Calculated properties

At the r2SCAN meta-GGA level, VWPt2 in Cmmm, orthorhombic shows a Vzz(Pt) of -13.2 ×10²¹ V/m² and an EFG asymmetry parameter η at the Pt site of 0.06. According to r2SCAN+rVV10, Cs2AgHg2Br8 in C2/m, monoclinic has a Vzz(Ag) of 4.74 ×10²¹ V/m².